With WC, we obtain for orthorhombic HgZnCd2S4 (mercury zinc cadmium sulfide) in Amm2, orthorhombic a transverse sound velocity vt of the polycrystalline aggregate of 1.754 km/s and a Debye temperature derived from elastic moduli of 206.9 K.

Calculations on Ga substituting for In in orthorhombic Zr4InN2 (zirconium indium nitride) in Cmcm, orthorhombic (substitution level 1/4) with PET-OMat-S (machine-learned potential) yield a substitution energy E_sub of -0.9 eV.